formula & space group & system & functional & computed band gap Eg [eV] & measured \\
\hline
Ca4Cd2SbAsBi2 & Cm, No. 8 & - & RS-DDH & 0.66 & - \\
calcium carbodiimide & R-3m, No. 166 & - & rSCAN & 3.97 & - \\
AlZn3 & R-3m, No. 166 & - & DFT (LDA) & 0.00 & - \\
NaCl-type strontium sulphide & - & under uniaxial strain of -0.8% in the [111] direction & AM05 & 2.42 & unstrained SrS (rock salt, Fm-3m): band gap = 4.3 eV (indirect) \\
Sc2Se2Te & R-3m, No. 166 & - & sX-LDA & 1.57 & - \\
ordered Ge0.25Si0.75 & P-4m2, No. 115 & under +3% shear between [100] and [001] & SCAN & 0.42 & - \\
RuPt & P4/mmm, No. 123 & - & GAM & 0.00 & - \\
TiNbCN & I-4m2, No. 119 & - & DFT-r2SCAN & 0.00 & - \\